First-principles data

[DFT (PBEsol)] In4Se3S2 [#12]: atomic volume = 24.1 Å³ per atom
[DFT (PBEsol)] ZrSi5C3Ge3 [P3m1]: atomic volume = 14.7 Å³ per atom
[r2SCAN+D3(BJ)] InGeS3 [#12], at 1 GPa: first-shell Ge bond distance (max.) = 2.260 Å, volume change = -2.844 %
[r2SCAN+D3(BJ)] C8H5BrN4 [#2], at 3 GPa: theoretical minimum direct band gap = 2.711 eV